DFT results

An In atom (neighbours O at 2.01, 2.03 and 2.14 Å; nearest metal Zn at 2.88 Å; 2.89 Å from the defect) with the most spin in its sphere at an O vacancy holding one H (charge 0; as H on metal; the missing O was bonded to 1 In and 2 Zn; nearest metals Zn at 1.6 Å, In at 2.1 Å, Zn at 2.3 Å, In at 2.9 Å and Zn at 3.4 Å) in amorphous In-Zn mixed oxide with a molar In-to-Zn ratio of 1:1 was studied in HSE06 on r²SCAN geometries (remark: a learned potential made the glass; this form is never the stable one in HSE06), where its integrated s spin density within the atom's PAW sphere equals 0.105 electrons, its p-electron spin moment of the atom within its PAW sphere equals 0.090 electrons and its nd↑ − nd↓ in the atom's PAW sphere equals 0.007 electrons.
Within r²SCAN with HSE06 band edges, Mo at an interstitial site in Zn4SeS3 (#215) (an ordered alloy) (remark: a lower state may be missing; such peaks were too low in GaN) is found to have a PL peak position for radiative hole capture by the +1 charge state of 1.27 eV.
Within r2SCAN, one impact of a neutral 50 eV Ar atom on initially bare Si(100), with buckled dimers (p(2×2)), after adding 10.2 Cl per nm² (incident along the normal, aimed at a point 0.1 Å from the middle of the widest gap between the top atoms, on a line that passes 0.29 Å from Cl 1.1 Å below the top and 0.60 Å from Si 3.0 Å below the top, slab at 0 K) (remark: not checked against measurements; the slab is thin for this impact; not converged with the k-mesh; one trajectory, not a mean) is found to have a lasting change in total energy on going from the undisturbed target and free incident particle to the relaxed target plus any departed particles at rest of 11.27 eV.
Within HSE06 on r²SCAN geometries, an In atom (bonded to 5 O; 3.89 Å from the defect) at an O vacancy (charge +2; the missing O was bonded to 2 In and 1 Zn; nearest metals Zn at 1.7 Å, In at 2.5 Å, In at 2.6 Å, In at 3.4 Å and In at 3.5 Å) in amorphous mixed oxide of indium, gallium and zinc in the atomic proportions 10:1:1 (remark: such values missed their lab check, which had only other elements; a learned potential made the glass) is found to have a ¹¹⁵In quadrupole coupling C_Q (eQV_zz/h) of 276 MHz.